Simulation summary

## YLu2Cd3 in P-3m1, no. 164
LDA results
remark: doubtful: it includes the strain energy of another functional's geometry
E_mix (ref. YCd and LuCd, both Pm-3m): -0.172 meV/atom